Simulation summary

We ran r2SCAN+U+rVV10 on K2Cu3SnO6 in P-3m1 and found that its density is 4.52 g/cm³ and its energy above competing phases is 38 meV/atom.